[r2SCAN+rVV10] hydroxylated m-HfO₂(-111) (2.3 terminal OH nm⁻², 2.3 bridging OH nm⁻²), reaction O-H* + Mo(NtBu)2(NMe2)2 → O-Mo(NtBu)2(NMe2)* + HNMe2 (first ligand exchange), periodic surface cell, 1.31 nm² (remark: this method missed its lab check on barriers; no saddle was found; the barrier from the intact adsorbed state is unknown): activation barrier (from the start of the path) = 0.00 eV, overall barrier (largest rise from any state to a later one, desorption included) = 0.92 eV
[HSE06-D3(BJ)//r2SCAN+rVV10] α-cristobalite SiO2(101) with 4.9 single silanols per nm², reaction O-AlEt2* + H2O → O-AlEt(OH)* + C2H6 (co-reactant's ligand exchange; following O-H* + AlEt3 → O-AlEt2* + C2H6; the grafted Al is bonded to one O and one OH of the surface), 1.63 nm² cell (remark: r2SCAN+rVV10 missed its lab check on barriers): activation barrier (from the adsorbed state) = 0.80 eV, transition-state energy (relative to the separated reactants) = -0.21 eV, reverse barrier (from the adsorbed products) = 1.15 eV
[rev-vdW-DF2//r2SCAN+rVV10] otherwise unpassivated Ge(001)-(2×1), reaction SiH2* → Si* + H2(g) (elimination from an adsorbed fragment; the group's H leaves with one of its own H atoms) bridging the two atoms of one dimer (Ge and Ge), periodic surface cell, 2.56 nm² (remark: not checked against measurements; a higher saddle may lie on the way; the saddle covers only part of the step): activation barrier = 1.57 eV, reverse barrier (from the adsorbed products) = 0.60 eV
[rev-vdW-DF2//r2SCAN+rVV10] otherwise adsorbate-free Si(001)-2×1 at +1.5% in-plane strain, reaction SiH2* → SiH* + H* (decomposition of an adsorbed fragment; the group's H moves to a surface Si atom that is two bonds from its site) bridging the two atoms of one dimer (Si and Si), periodic surface cell, 2.44 nm² (remark: r2SCAN+rVV10 missed its lab check on barriers; the path was followed in a higher electronic state): activation barrier = 1.14 eV, reverse barrier = 1.00 eV
[HSE06-D3(BJ)//r2SCAN+rVV10] monoclinic ZrO₂(-111), hydroxylated (4.5 bridging OH per nm²), reaction O-H* + HfCp(OMe)3 → O-Hf(OMe)3* + CpH (HfCp(OMe)3 = (cyclopentadienyl)trimethoxohafnium), simulation cell cross-section 1.33 nm² (remark: r2SCAN+rVV10 missed its lab check on barriers; includes a rearrangement of the surface): activation barrier (from the adsorbed state) = 0.83 eV
[optB88-vdW//r2SCAN+rVV10] amorphous Al2O3 with 7.2 OH per nm², carrying the product of MoCl5 → MoCl4* + Cl* (with one of the surface's O pulled off it and onto the Mo in the product's settled form, so that the unit has no bond to the surface), reaction MoOCl4* + H2 → MoHCl4(OH)*, simulation cell cross-section 1.11 nm² (remark: not checked against measurements; one patch of a glass that a learned potential made; the precursor's own reaction is doubtful; the slab has a lower form): activation barrier (from the adsorbed state) = 2.02 eV, transition-state energy (relative to the separated reactants) = 1.94 eV, reaction energy (from the separated reactants to the adsorbed products, with the surface annealed) = 1.04 eV
[ωB97M-V//r2SCAN+rVV10 with a CCSD(T) cluster correction] Si(001) 2×1 surface, H-terminated away from the reaction site, with one Ge atom immediately beneath the site, reaction Cl* + H* → HCl(g) (recombinative desorption) at the two atoms of one dimer (Si-Cl and Si-H), periodic surface cell, 2.36 nm² (remark: r2SCAN+rVV10 missed its lab check on barriers; no saddle was found): activation barrier = 3.04 eV
[r2SCAN+rVV10] otherwise H-covered 4H-SiC(11-20), reaction SiH3* → SiH2* + H* (decomposition of an adsorbed fragment; the group's H moves to a surface C atom that is bonded to its site) at two bonded surface atoms (Si-SiH3 and bare C), 1.07 nm² cell (remark: this method missed its lab check on barriers): activation barrier = 1.19 eV, reverse barrier = 1.75 eV
[HSE06-D3(BJ)//r2SCAN+rVV10 with a ωB97M-V cluster correction] β-Si3N4(0001) with 6.0 NH2 and 6.0 NH per nm², etch step (*N)2(*NH)SiF + NH3(g) → (*N)2SiF(NH2)···*NH2 (NH3 adding across the Si-N back bond (to *NH)), 1.50 nm² cell (remark: r2SCAN+rVV10 missed its lab check on barriers; a higher saddle may lie on the way): activation barrier (from the adsorbed state) = 2.42 eV, transition-state energy (relative to the separated reactants) = 2.10 eV, reverse barrier = 0.73 eV
[r2SCAN+rVV10] clean (111) facet of Cu, reaction HfCp(OMe)3 → Hf(C5H5)(OMe)2* + OMe* (HfCp(OMe)3 = (cyclopentadienyl)trimethoxohafnium), simulation cell cross-section 0.88 nm² (remark: this method missed its lab check on barriers; crowded by its periodic images): activation barrier (from the adsorbed state) = 0.59 eV, transition-state energy (relative to the separated reactants) = -0.75 eV
[rev-vdW-DF2//r2SCAN+rVV10] amorphous InGaZnO₄ surface bearing 6.9 OH groups per nm², reaction O-H* + O-SiH2(NEt2)* → (O)2SiH2* + HNEt2 (later ligand exchange; following O-H* + SiH2(NEt2)2 → O-SiH2(NEt2)* + HNEt2; the grafted Si is bonded to one O of the surface), periodic surface cell, 1.16 nm² (remark: r2SCAN+rVV10 missed its lab check on barriers; may be largely strain; one patch of a glass that a learned potential made): activation barrier = 0.74 eV, reverse barrier (from the adsorbed products) = 0.07 eV, overall barrier (largest rise from any state to a later one, desorption included) = 1.49 eV
[rev-vdW-DF2//r2SCAN+rVV10] bare W(110), reaction PC4H11O3* → PC4H10O2* + HO* at a full inhibitor layer of butylphosphonic acid (bound by BuPO3H2 → PC4H10O3* + ½ H2; 5.4 per nm²), 1.48 nm² cell (remark: r2SCAN+rVV10 missed its lab check on layers' densities and losses; an unconfirmed saddle; other bonds change too; the initial surface has a lower form): activation barrier = 0.52 eV
[rev-vdW-DF2 on r2SCAN+rVV10 geometries] amorphous SiOCN with 11 at.% H (Si₄₀O₄₀N₁₈C₁₀H₁₄ model), reaction Si-C + NH3 → Si-NH2 + H-C of one molecule with one Si-C bond, bond with the minimum transition-state energy among those sampled (remark: barely checked against measurements; the glass is a bond-switching model; probably about 0.2 eV too low, to judge by coupled cluster on molecules; includes the molecule's move from another atom, where it may react more easily): activation barrier (from the molecule's lowest state beside the bond) = 0.78 eV
[rev-vdW-DF2//r2SCAN+rVV10] bare TiN(100), reaction aniline → NHPh* + H* (by N-H scission, with the H going to the surface's N), 1.16 nm² cell (remark: r2SCAN+rVV10 missed its lab check on barriers): activation barrier (from the adsorbed state) = 0.89 eV, transition-state energy (relative to the separated reactants) = -0.28 eV
[rev-vdW-DF2//r2SCAN+rVV10] clean (110) surface of GaAs, reaction Mg(C5H5)2(g) → MgC5H5* + C5H5* (dissociative adsorption; MgC5H5 goes to the Ga atom and C5H5 to the As atom) at two top atoms that surface each other across a trough (bare Ga and bare As), periodic surface cell, 1.35 nm² (remark: r2SCAN+rVV10 missed its lab check on barriers; a lower path may exist): activation barrier (from an intermediate) = 2.04 eV, transition-state energy (relative to the separated reactants) = 1.25 eV, reverse barrier = 0.44 eV, overall barrier (largest rise from any state to a later one) = 2.04 eV